Calculated properties

Substitutional Fe on the Ni site (Fe_Ni) in CuNiSbS3 (P212121) was studied in DFT-HSE06, where its (0/+) charge transition level above the VBM equals 0.48 eV, its (0/+) charge transition level below the CBM equals 0.94 eV, its (−/0) charge transition level above the VBM equals 1.20 eV and its (−/0) charge transition level below the CBM equals 0.23 eV.